Simulation summary

[transition-state theory with Eckart tunneling on ωB97M-V//ωB97X-D3(BJ)] the gas-phase insertion Al(CH3)2Cl + SiH2 → Al(SiH2Cl)(CH3)2 (remark: this method missed its lab check on rates; in ωB97M-V at 300 °C it's limited by collisions, so only an upper bound; overstated, as the saddle lies below the reactants; may be far slower at low pressure): log10 of the rate constant in cm³ molecule⁻¹ s⁻¹ (100 °C, high-pressure limit) = -9.3, log10 of the rate constant in cm³ molecule⁻¹ s⁻¹ (200 °C, high-pressure limit) = -9.3, log10 of the rate constant in cm³ molecule⁻¹ s⁻¹ (300 °C, high-pressure limit) = -9.2, log10 of the rate constant in cm³ molecule⁻¹ s⁻¹ (400 °C, high-pressure limit) = -9.2
[transition-state theory on HSE06-D3(BJ)//r2SCAN+rVV10] methylated amorphous SiO2 (a model of SiOCH), with 2.8 Si-CH3 and 1.4 OH per nm², reaction O-H* + MoF6 → O-MoF5* + HF, 1.45 nm² cell, gas at 10 Pa (remark: r2SCAN+rVV10 missed its lab check on sticking probabilities; one patch of a glass that a learned potential made; the slab may have a lower form): log10 of the net rate per site in s⁻¹, ignoring competing reactions (150 °C) = -5.7, log10 of the net rate per site in s⁻¹, ignoring competing reactions (250 °C) = -4.7, log10 of the net rate per site in s⁻¹, ignoring competing reactions (350 °C) = -4.1, log10 of the net rate per site in s⁻¹, ignoring competing reactions (450 °C) = -3.5
[r2SCAN meta-GGA] monoclinic Ga₂O₃, substitutional manganese on the gallium site (Mn_Ga), Wyckoff letter i, multiplicity 4, bonded to 6 O, mean bond length 2.00 Å: distance from the Mn atom to its nearest neighbour, O (charge +1) = 1.88 Å, displacement of the Mn atom from the lattice site (charge +1) = 0.04 Å, distance from the Mn atom to its nearest neighbour, O (charge 0) = 1.90 Å, displacement of the Mn atom from the lattice site (charge 0) = 0.01 Å, distance from the Mn atom to its nearest neighbour, O (charge -1) = 2.03 Å, displacement of the Mn atom from the lattice site (charge -1) = 0.04 Å
[r2SCAN on r2SCAN+rVV10 geometries] a free-standing (-101) film of 8 cation layers cut from monoclinic (P21/c) HfO2, with 1 NH3 taken up on each face per 35 Å² cell (remark: not checked against measurements): surface energy (mean of both faces, relative to the crystal and free NH3 at 0 K) = 1.03 J/m², energy relative to the bulk monoclinic (P21/c) phase and free NH3 at 0 K = 279.5 meV per cation, energy change from the bare film (per NH3 taken up, negative if favorable) = -1.262 eV
[transition-state theory on PBE0-D3(BJ)] gas-phase reaction GeMe3(O2CH) → GeHMe3 + CO2 (remark: not checked against measurements): log10 of the high-pressure rate constant in s⁻¹ (200 °C) = -7.7, log10 of the high-pressure rate constant in s⁻¹ (300 °C) = -4.1, log10 of the high-pressure rate constant in s⁻¹ (400 °C) = -1.5
[HSE06-D3(BJ)//r2SCAN+rVV10] bare Si₀.₅Ge₀.₅(001)-2×1 surface, epitaxially strained to silicon (−2.0%), reaction As (adatom) + Si (top layer) → As (top layer) + Si (adatom) (an adatom's exchange into the top layer), lateral cell area of 2.36 nm² (remark: not checked against measurements; one random arrangement of the alloy): activation barrier = 0.98 eV, reverse barrier = 0.66 eV
[r2SCAN-D4//rev-vdW-DF2] solid V(thd)2O, molecular crystal, space group P21, 2 formula units per primitive cell, an ordered model of a disordered crystal (remark: the same calculation in rev-vdW-DF2 missed its lab check on differences between like compounds): static sublimation energy (no vibrations) = 132.4 kJ/mol, sublimation enthalpy at 298 K (estimated as the static energy minus 2RT) = 127.5 kJ/mol, D4 dispersion part of the static sublimation energy = 91.5 kJ/mol
[r2SCAN+rVV10] NH₂/H-terminated Si(100)-(2×1) (one of each per dimer, all NH₂ on the same side of the dimer row), O atom (in H2O, which has no bond to the surface; bonded to 2 H; accepting an H bond from N, donating an H bond to N) of reacted H2O2 (split into H2O (with no bond to the surface) and O (on Si)), surface coverage 0.85 nm⁻² (remark: other products may be lower): shortest bond length O-H = 0.96 Å, longest bond length O-H = 0.98 Å, hydrogen-bond length from H to its acceptor (accepted from N) = 2.06 Å, hydrogen-bond length from H to its acceptor (donated to N) = 1.91 Å, height above the adsorbate-free surface's top heavy atom = 1.5 Å
[ωB97M-V/SMD//B3LYP-D4] first transition state in the aqueous cleavage of the Zr-N bond of Zr(OH)3-NHZr(OH)3 (a cluster model of the oxidised surface of a nitride of Zr) by HF, 3 further explicit waters, etchant at 1 mol/L, a path on which the metal first binds the new group; at this point: Zr-F forms: Zr-N Wiberg bond order (bond to the leaving group) = 0.57, intrinsic atomic orbital charge on the central Zr = 1.79 e, intrinsic atomic orbital charge on the leaving N = -0.98 e, Zr-F Wiberg bond order (forming bond) = 0.07
[scalar-relativistic r2SCAN] pair of neutral Na and In atoms in vacuum, putative electronic ground state: highest occupied orbital energy (0.5 Å apart) = -6.20 eV, highest occupied orbital energy (0.6 Å apart) = -6.08 eV, highest occupied orbital energy (0.7 Å apart) = -5.36 eV, highest occupied orbital energy (0.8 Å apart) = -4.86 eV, highest occupied orbital energy (0.9 Å apart) = -4.19 eV, highest occupied orbital energy (1 Å apart) = -4.74 eV
[HSE06 hybrid DFT] unsaturated bond on a Si atom bonded to three C atoms, close to the interface of SiO₂ on 4H-SiC(112̄0), 0.8 Å from interface 2, 4H-SiC side (remark: one site in one model; this method failed its lab check): transition level above valence band of amorphous SiO2 (0/-1) = 5.05 eV, transition level below conduction band of amorphous SiO2 (0/-1) = 2.42 eV
[r2SCAN meta-GGA] O-doped Cu Σ5 (310)[001] symmetric tilt grain boundary (fcc), one solute per 0.81 nm² of boundary area (remark: this method missed its lab check): segregation energy from an interstitial site in bulk Cu (negative if bound) (most stable site) = -1.06 eV
[r2SCAN meta-GGA] wurtzite GaN with Zn on 18.8% of the cation sites and compensating vacancies on 6.25% of the N sites, stress-free, one quasi-random Ga39Zn9N45 cell, single domain (remark: not checked against measurements): elastic constant C11 = 288 GPa, elastic constant C12 = 113 GPa, elastic constant C13 = 88 GPa, elastic constant C33 = 312 GPa, elastic constant C44 = 74 GPa
[r2SCAN+rVV10] (100) face of ZnCl₂ in the δ phase, reaction Zn(acac)* + Cl* + Hacac(g) → Zn(acac)2* + HCl(g) at a top Zn atom (originally bonded to 4 Cl), A = 1.82 nm² per surface cell (remark: not checked against measurements): reaction energy of the ligand's uptake = 0.59 eV
[PBEsol (partly with r2SCAN force constants) + T-matrix and Boltzmann transport] Ge, substitutional selenium (Se_Ge), charge state +1, 1 unpaired electron, free-carrier scattering neglected, defect concentration 1 × 10²⁰ cm⁻³ (remark: the same calculation in r2SCAN missed its lab check on dopants that give free carriers; leaves out scattering by the defect's spin or reorientation; from a small supercell, whose images affect the defect strongly; the host's gap nearly or wholly closes in this functional; sensitive to a small gap between the defect's levels): reduction of the lattice thermal conductivity at 300 K = 30 %, added thermal resistivity at 300 K = 8.6 m K/kW
[rev-vdW-DF2 on r2SCAN+rVV10 geometries] non-crystalline Al₂SiO₅, one He atom (remark: not checked against measurements; a learned potential made the glass; in some cells counted from a lower form of the glass): barrier to diffusion (highest point of the easiest path through the glass, relative to the lowest site, median over 5 cells) = 0.97 eV
[LAK on r2SCAN geometries] gallium zinc oxide (amorphous, 1 Ga per 5 Zn), Ga atom (bonded to 4 O; 3.55 Å from the defect) at interstitial H (charge -1; as H on metal; nearest metals Zn at 1.6 Å, Zn at 1.8 Å, Zn at 1.9 Å, Zn at 3.3 Å and Zn at 3.4 Å) (remark: such values missed their lab check; a learned potential made the glass; usually not the lowest form at this charge): quadrupole coupling C_Q of ⁷¹Ga = -22.5 MHz
[harmonic transition-state theory on optB88-vdW//rev-vdW-DF2] the reaction Ru(dmbd)(CO)3* → Ru(dmbd)(CO)2* + CO* on Ru(0001) precovered with 7.5 H per nm², 1.59 nm² cell, dmbd: 2,3-dimethylbutadiene (remark: the same calculation in rev-vdW-DF2 missed its lab check on clean surfaces' barriers; may be too fast, as any rise to the separated fragments isn't counted): log10 of the reaction probability per collision from the gas (300 °C, if the layer doesn't block it) = 0.0
[detailed balance with unit sticking on r2SCAN+rVV10//rev-vdW-DF2] MoCl3 adsorbed on Mo(110) (remark: the same calculation in rev-vdW-DF2 missed its lab check on binding energies; some starts fell apart, so it may be short-lived): log10 of the desorption rate constant in s⁻¹ (200 °C) = -32.8, log10 of the desorption rate constant in s⁻¹ (300 °C) = -23.9, log10 of the desorption rate constant in s⁻¹ (400 °C) = -17.7
[rev-vdW-DF2] a bilayer of H-MoSTe (S-Mo-Te from the bottom) on WSe2 midway between AbA BaB and AbA CbC stacking, sites lettered from the bottom, anions in capitals, strained to a common lattice (remark: not checked against measurements): electrostatic potential step (vacuum above minus below) = 1325.5 mV
[PBE0-D3(BJ)/SMD//B3LYP-D4 with no outer waters] aqueous conversion of [RuF(OH)3(H2O)2]⁻ (octahedral, doublet) to [RuF(OH)3]⁻ (square planar, quartet), mass-balanced with liquid-phase water (remark: not checked against measurements): standard Gibbs energy change at 25 °C = -29.1 kJ/mol
[r2SCAN meta-GGA] AlNi [Pm3̄m], vacancy-mediated migration of palladium, substitutional on the Ni site, paired with a Ni vacancy, chemical potentials limited by the elemental phases or spontaneous vacancy formation, competing compounds neglected (remark: this method missed its lab check; an upper bound; diffusion in real samples may be far faster): activation energy of diffusion with equilibrium vacancies (Ni-rich) = 3.78 eV, activation energy of diffusion with equilibrium vacancies (Al-rich) = 2.73 eV
[PBE0-D3(BJ)] gas-phase reaction Mo(NtBu)2(StBu)2 + H2 → Mo(NtBu)2H(StBu) + tBuSH (remark: not checked against measurements): reaction enthalpy at 298 K = 103.0 kJ/mol, reaction entropy at 298 K and 1 bar = 84 J/(mol K)
[DD-PBE0 on HSE06 geometries] α-Al2O3 [R-3c], interstitial H next to interstitial O, charge 0, spin 1/2, about C1 symmetry, nucleus: Al with 6 O at 1.80 to 2.24 Å, 1.8 Å from the atom with the most spin (remark: this charge is never the stable one): quadrupole coupling eQVzz/h of ²⁷Al = 7.97 MHz, net spin on the atom (in its Voronoi cell) = -0.006 electrons
[LAK on r2SCAN geometries] non-crystalline In–Ga–Zn oxide with [In]:[Ga]:[Zn] = 2:1:1, In atom (neighbours O at 2.18, 2.21, 2.27, 2.32, 2.34 and 2.45 Å; nearest metal Zn at 3.03 Å; 4.38 Å from the defect) at an O vacancy (charge +1; the missing O was bonded to 1 In and 2 Ga; nearest metals Ga at 1.8 Å, In at 2.0 Å, Ga at 2.2 Å, Zn at 3.4 Å and In at 3.6 Å) (remark: a learned potential made the glass; this form is never the stable one in HSE06): net s spin on the atom (in its PAW sphere) = 0.004 electrons, net p spin on the atom (in its PAW sphere) = 0.001 electrons, net d spin on the atom (in its PAW sphere) = 0.000 electrons
[r2SCAN+rVV10] sp²-bonded a-BN, reaction B-N + HF → B-F + H-N of one molecule with one B-N bond, at one 1.46 Å bond picked for a low transition state, with the attacked B bonded to 3 N, and the leaving N to 3 B at angles of 95° and 139° to the bond, before the molecule comes (remark: the glass is a bond-switching model): Bader charge of the attacked B = 2.28 e, Bader charge of the leaving N = -2.28 e
[r2SCAN+rVV10//rev-vdW-DF2] the reaction CH3NH* → CH3* + NH* on Si-terminated Mo3Si(110) (remark: the same calculation in rev-vdW-DF2 missed its lab check): activation barrier from the adsorbed reactant = 2.08 eV
[HSE06+rVV10 on r2SCAN+rVV10 geometries] lone tin atom on a free-standing one-layer 1H-MoS₂ membrane with a small pore of two neighbouring missing S columns (remark: the same calculation in r2SCAN+rVV10 missed its lab check; a lower state that displaces an atom of the sheet isn't counted): binding energy (at its deepest site, against the free atom, positive if bound) = 3.99 eV, energy relative to an adatom on the pristine sheet (at its deepest site) = -2.84 eV
[rev-vdW-DF2] CH₂CHCC/RhAl(110) with mixed Al/Rh termination: shortest bond from adsorbate C to surface Al = 1.93 Å, shortest bond from adsorbate C to surface Rh = 2.19 Å, longest C-C bond length within the adsorbate = 1.44 Å, longest C-H bond length within the adsorbate = 1.10 Å
[ωB97M-V/SMD//B3LYP-D4 with no outer waters] [FeCl₄]⁻ anion in water, tetrahedral, sextet: intrinsic atomic orbital charge on Fe = 1.56 e, mean intrinsic atomic orbital charge per Cl ligand = -0.64 e, spin population on Fe = 4.08
[r2SCAN-D4//ωB97X-D3(BJ)] gas-phase ion-pair formation e⁻ + SiMe2Cl2 → SiMe2Cl⁺ + Cl⁻ + e⁻ (remark: not checked against measurements): thermochemical threshold energy at 0 K = 8.05 eV
[BEEF-vdW on rescaled rev-vdW-DF2 geometries] tungsten replacing one silicon atom in the topmost atomic plane of the nickel/silicon-terminated (010) surface of NiSi, b < a < c setting (remark: the same calculation in rev-vdW-DF2 missed its lab check on pure metals): substitution energy (W taken from solid W, Si returned to solid Si) = 2.75 eV, segregation energy (from the like site 5.0 Å deep, negative if this site is favored) = -0.40 eV